Computed values

crystal & case & functional & remark & result \\
\hline
β-Si$_{3}$N$_{4}$(0001) terminated with 6.0 OH and 6.0 NH groups per nm² & reaction O-H* + AlMe3 → O-AlMe2* + CH4 (first ligand exchange), 1.50 nm² cell & RPBE//r2SCAN+rVV10 & not checked against measurements & E(pre-reaction complex) − E(surface) − E(gas-phase reactant) -0.10 eV; energy of reaction ΔE$_{r}$ (reactants and products both separated) -1.52 eV; reaction energy ΔE at the best site sampled, with reactants and products at infinite separation -1.19 eV; energy of reaction with all products still adsorbed, relative to the isolated reactants -1.38 eV; E$_{des}$ of the gas-phase product -0.14 eV \\
amorphous oxide with a metal composition of In:Ga:Zn = 1:1:4 & H atom (of a hydroxyl; nearest O at 0.997 and 1.70 Å; its O has Zn at 2.03 Å (which has 5 O), Zn at 2.06 Å (4 O), In at 2.33 Å (6 O)) at interstitial H (charge +1; as a hydroxyl; nearest metals Zn at 2.4 Å, In at 2.5 Å, Zn at 2.5 Å, In at 2.6 Å and Zn at 2.7 Å) & HSE06 on r2SCAN geometries & such values missed their lab check, which had only other elements; a learned potential made the glass; includes a lasting rearrangement of the glass & nuclear quadrupole coupling constant C_Q of ²H 0.199 MHz; electric-field-gradient (EFG) asymmetry η 0.09 \\
amorphous InGaZnO4 of low density (4.75 g/cm³) & H atom (of a hydroxyl; nearest O at 0.972 and 2.32 Å; its O has Ga at 2.05 Å (which has 5 O), Zn at 2.15 Å (4 O), In at 2.33 Å (5 O)) at interstitial H (charge +1; as a hydroxyl; nearest metals Ga at 2.4 Å, Zn at 2.6 Å, In at 2.7 Å, Ga at 3.2 Å and Zn at 3.3 Å) & LAK on r2SCAN geometries & such values missed their lab check, which had only other elements; a learned potential made the glass; includes a lasting rearrangement of the glass & nuclear quadrupole coupling constant C_Q of ²H 0.282 MHz; electric-field-gradient (EFG) asymmetry η 0.04 \\
amorphous oxide of Ga and Zn in the atomic ratio 5:1 & Ga atom (with a share of the trapped electrons; neighbours O at 1.92, 1.94 and 1.97 Å; nearest metal Ga at 2.48 Å; 1.56 Å from the defect) at an O vacancy with one H 2.9 Å away (charge -1; as H on metal; the missing O was bonded to 3 Ga; the metals nearest to the vacant site are Ga at 1.6 Å, Ga at 1.6 Å, Ga at 2.1 Å, Ga at 3.4 Å and Ga at 3.4 Å) & r2SCAN & such values missed their lab check; a learned potential made the glass; metals trap two of the electrons & ⁷¹Ga quadrupolar coupling constant C_Q 28.8 MHz; electric-field-gradient (EFG) asymmetry η 0.72 \\
Mg/Ge co-substituted AlN in the layered hexagonal phase, kept flat, with cation-site fractions of 4.17% and 4.17%, respectively & stress-free, one quasi-random Al44Mg2Ge2N48 cell & r2SCAN+rVV10 & - & cell volume per cation 19.59 Å3; unit-cell c/a ratio 1.260 \\
hfac adsorbed on Al/Cu-terminated θ-CuAl2(101) & hfac: hexafluoroacetylacetonate & rev-vdW-DF2 & the surface itself rearranges & d$_{min}$(O–Al), adsorbate O to surface Al 1.87 angstrom; d$_{min}$(C–Cu), adsorbate C to surface Cu 2.13 angstrom; d$_{min}$(C–Al), adsorbate C to surface Al 2.08 angstrom; d$_{min}$(F–Al), adsorbate F to surface Al 2.28 angstrom; d$_{max}$(O-C) within the adsorbate 1.48 angstrom; maximum C-C bond length within the adsorbate 1.52 angstrom \\
c-boron nitride & fluorine interstitial, charge -1 & HSE06 (partly with r2SCAN force constants) + T-matrix & not checked against measurements; the defect's scattering is probably a little low; a charged defect's resonance can depend on the cell's size & lowest phonon scattering resonance frequency (sharp or broad) from phase-shift analysis 8.2 THz \\
polar orthorhombic (Pca21) HfO2 with Al on 6.25% of the cation sites and Ta on 6.25% of the cation sites & (001) film at -2% biaxial strain, one quasi-random Hf28Al2Ta2O64 cell, uniform polarization reversal with oxygen crossing the cation planes, through Pbcm & r2SCAN+rVV10 & - & average displacement of the anions with respect to the cations 0.717 angstrom; effective charge of an anion over its travel -1.97 e \\
Nb(CH$_{3}$)$_{3}$Cl–Cl bond-breaking step Nb(CH$_{3}$)$_{3}$Cl$_{2}$* → Nb(CH$_{3}$)$_{3}$Cl* + Cl* on Si-terminated NbSi$_{2}$(10$\bar{1}$2) with 6.5 CH$_{3}$ nm⁻² preadsorbed & 1.53 nm² cell & RPBE//rev-vdW-DF2 & the surface itself rearranges; the barrier may be far too high, as the path may not begin at the reactant's lowest pose; the layer rearranges into a higher form than its reference, and a lower one may exist; may include a further rebuilding of the surface; no saddle was found on the path; the reactant is unbound in this method, so this means little & E$_{max}$(proposed path) − E(adsorbed reactant) 3.93 eV \\
zinc oxide & gold-on-zinc substitution, in its lowest form at each charge & HSE06 & not checked against measurements & relaxation volume in charge state 0 7.2 Å3; strain derivative of the formation energy in charge state 0 under tensile biaxial strain in the (001) plane -126 meV/%; strain derivative of the defect formation energy for uniaxial stress along [100] (tensile strain positive), charge state 0, minimum over defect orientations -70 meV/%; rate of change of the formation energy with uniaxial-stress tensile strain along [100], q = 0, highest value over orientations -18 meV/% \\
AlSb (F-43m) with C on 6.25% of the Sb sites (1.1×10²¹ cm⁻³) & periodic array of neutral dopants, at the undoped r2SCAN+rVV10 lattice, no spin-orbit coupling & HSE06 on r2SCAN geometries & not checked against measurements & ε$_{v}$ − ε$_{F}$ for the undoped host with a jellium background at matched hole concentration 0.280 eV \\
reaction Si3H8* → SiH3SiHSiH3* + H* on Si-terminated MnP-type RhSi(011) (axes b < a < c) precovered with 4.4 CH2CHCH2 per nm² & 1.58 nm² cell & RPBE//rev-vdW-DF2 & the layer rearranges into a higher form than its reference, and a lower one may exist; a pose with a barely broken bond is lower; an adsorbed state may be short-lived; the saddle has no imaginary mode on a rigid slab; the barrier may be too low, as DFT didn't follow the whole path & reverse activation energy relative to the separately adsorbed products 0.83 eV \\
diffusion of Zn within the plane of the Σ3 (111)/[1$\bar{1}$0] symmetric tilt GB of FCC Rh & - & PBEsol & the same calculation in r2SCAN missed its lab check & activation energy Q for diffusion parallel to [1$\bar{1}$0], incl. any defect formation 3.50 eV; activation energy Q for diffusion parallel to [11$\bar{2}$], incl. any defect formation 3.50 eV; activation energy difference relative to bulk diffusion, along the easiest direction -0.31 eV; difference between grain-boundary and bulk activation energies plus segregation energy (lowest-barrier direction) -0.42 eV \\
bismuth-doped P6₃mc ZnO with 1.39% substitution on the zinc sublattice (5.9×10²⁰ dopant atoms/cm³) & periodic array of neutral dopants, at the undoped r2SCAN lattice, no spin-orbit coupling & r2SCAN & not checked against measurements & relative band velocity at E$_{F}$ (doped/undoped, with the dopant-array band-folding correction) 0.94; Fermi-surface spectral weight of the unfolded band 90 %; Bi character of the band at the Fermi surface 1.8 %; fraction of the band on the replaced host atom prior to doping, at the Fermi surface 0.6 % \\
Zn/Zr co-substituted AlN in the layered hexagonal phase, kept flat, with cation-site fractions of 16.7% and 16.7%, respectively & clamped to the wurtzite phase's (0001) plane at +2% biaxial strain, one quasi-random Al32Zn8Zr8N48 cell & HSE06 on r2SCAN+rVV10 geometries & not checked against measurements & top of the valence band relative to that in the wurtzite film after aligning at the anion sites 0.71 eV; energy of the lowest unoccupied state measured from the wurtzite film's, with the anions as the common reference -0.52 eV \\
clean Ge(100)-p(2×2) surface with asymmetric dimers & S atom (in SH; bonded to H, and to Ge of the surface) of the adsorbed product of the step H2S → SH* + H* (H2S dissociates at a bond to H), coverage 0.78 per nm² & r2SCAN ΔSCF on r2SCAN+rVV10 geometries & its lab check passed, but had no case like this; the product may have lower forms & S 2p3/2 BE (vs. E$_{vac}$ of the adsorbate-free surface, one-point calibration to experiment) 166.76 eV \\
monoclinic hafnium oxide & tungsten–yttrium defect pair (W$_{\mathrm{Hf}}$–Y$_{\mathrm{Hf}}$), in its lowest form at each charge & DD-r2SCAN & not checked against measurements & ε(0/+1) − E$_{v}$ 3.40 eV; pressure coefficient of the (+1/0) transition level relative to the valence band maximum 12 meV/GPa; pressure coefficient of the depth of the (+1/0) charge transition level below the conduction band edge -5 meV/GPa \\
amorphous oxide with a metal composition of In:Ga:Zn = 2:1:3 & O atom (bonded to 2 In and 1 Ga at 1.87 to 2.15 Å), defect-free, quenched sample 5 & LAK on r2SCAN geometries & such values missed their lab check; a learned potential made the glass & ¹⁷O QCC (C_Q) 4.12 MHz \\
amorphous In-Ga-Zn oxide (In:Ga:Zn = 1:1:2) & Zn atom (neighbours O at 1.87, 1.87 and 1.92 Å; nearest metal Zn at 2.83 Å; 2.45 Å from the defect) at an O vacancy (charge +2; the missing O was bonded to 2 In, 1 Ga and 1 Zn; nearest metals In at 2.3 Å, Zn at 2.5 Å, Ga at 2.8 Å, In at 2.8 Å and Ga at 3.0 Å) & r2SCAN & such values missed their lab check; a learned potential made the glass & C_Q (e²qQ/h) of ⁶⁷Zn 59.4 MHz; electric-field-gradient (EFG) asymmetry η 0.10 \\
SiH2Cl2 adsorbed on fluorinated anatase TiO2(001), with 4.7 terminal F per nm² & coverage 0.78 per nm², intact & r2SCAN+rVV10 & partly dissociated, with a bond stretched by over 18%; the real surface's reconstruction is left out; at best metastable, as a reacted form is lower in r2SCAN+rVV10 & deformation energy of the surface 1.54 eV; adsorbate distortion energy 2.69 eV; adsorbate-surface interaction energy relative to the deformed fragments -5.11 eV; ΔE$_{c}$,nl on adsorption (nonlocal dispersion term) -0.40 eV; zero-point energy change upon adsorption (ΔZPE) 0.05 eV; ω$_{max}$ of the adsorbate (harmonic) 2300 cm^-1 \\
the aqueous cleavage of the Ge-Si bond of GeH2(SiH3)-SiH3 (a cluster model of SiGe) by water & 4 further explicit waters, in pure water, direct path with no adduct & r2SCAN-D4/SMD//B3LYP-D4 & this method missed its lab check; a structure keeps a stray imaginary mode; ωB97M-V's barriers for Ge and SiGe are far above those from measured etch rates & ΔG‡ at 25 °C (maximum rise in G from the reactants or any prior minimum) 199.5 kJ mol⁻¹; log10 of the Eyring rate constant per bond (s⁻¹) in pure water at 25 °C -22.2 \\
a Ga vacancy near the interface of HfO2 on GaN(0001) & 6.1 Å into the GaN from interface 1, the Ga face, (0001), of GaN against HfO2, at a site bonded to 4 N & HSE06 & one site in one model & net magnetic moment (spin only) in charge state -2 1 μ_B; shortest N···N separation across the vacancy, charge state -2 3.41 angstrom; largest atomic Hirshfeld spin population, on N, charge state -2 0.74 μ_B \\
Ga$_{2}$O$_{3}$ with an amorphous structure & Ga atom (neighbours O at 1.90, 1.94, 1.96, 1.96 and 1.98 Å; nearest metal Ga at 2.88 Å; 2.7 Å from the defect) at an O vacancy (charge +2; the missing O was bonded to 4 Ga; nearest metals Ga at 2.0 Å, Ga at 2.1 Å, Ga at 2.5 Å, Ga at 2.7 Å and Ga at 3.1 Å) & LAK ΔSCF on r2SCAN geometries & not checked against measurements; a learned potential made the glass; without the cell's charged background, about 0.2 eV higher per unit of positive charge & Ga 2p XPS binding energy shift vs. the mean over Ga atoms in the defect-free film 0.20 eV \\
hydroxylated α-cristobalite SiO$_{2}$(101) (single silanols, 4.9 OH/nm²) & band of the bend of CH bonded to two C and Ru (mixed with the C-C stretch of CH bonded to two C and Ru; the highest in wavenumber of 5 such; 2 modes per cell) at the reacting site before the step O-Ru(C5H5)* + HCOOH → O-Ru(O2CH)* + CpH (earlier: RuCp2 binds at O-H and loses Cp as CpH), 1.6 nm² cell & PBEsol & not checked against measurements & absolute IR intensity A per cell (E-field perpendicular to the surface) 0.7 km/mol \\